trigonal Al6 As5 P1 (space group P3m1) by SevenNet-l3i5 (machine-learned potential) => elastic constant C44 28.49 GPa, Poisson's ratio (Hill) 0.294, Vickers hardness HV from an empirical formula 4.928 GPa, longitudinal sound speed in the polycrystalline material 5.729 km s⁻¹, transverse sound velocity vt of the polycrystalline aggregate 3.093 km s⁻¹, ΘD (elastic) 361.3 K
alpha-Ta by PBE => elastic constant C44 80.80 GPa, Poisson's ratio (Hill) 0.343, longitudinal sound speed in the polycrystalline material 4.169 km s⁻¹, transverse sound velocity vt of the polycrystalline aggregate 2.039 km s⁻¹, ΘD (elastic) 259.2 K [measured: C44 = 81.8 GPa (single crystal, 298 K), Poisson's ratio = 0.342 (fiber), longitudinal speed of sound = 4.24 km/s (293 K), transverse speed of sound = 2.03 km/s, Debye temperature = 247 K]